r2SCAN run on HfSc2O5 (space group #15) finished: volume = 12 Å³/atom